DFT results

We ran PBEsol+SOC on the cesium potassium selenide CsKSe (space group F-43m, #216) (lattice fixed to that of CsKS) and found that its calculated E_g^dir is 2.426 eV. We ran vdW-DF3-opt2 on TlPF4 (space group C2, #5) and found that its calculated E_g^dir is 4.166 eV. When Ag2SiS3 (space group Cc, #9) is calculated with HISS, the calculated E_g^dir is 3.158 eV, the Hill shear modulus is 17.27 GPa, the polycrystalline Young's modulus (Hill) is 47.01 GPa, the polycrystalline Poisson's ratio ν (Hill average) is 0.361, the longitudinal acoustic velocity (polycrystalline average) is 4.243 km/s and the polycrystalline shear wave velocity is 1.980 km/s. When CsRb2KS2 (space group P-4m2) is calculated with rev-vdW-DF2, the calculated E_g^dir is 1.850 eV.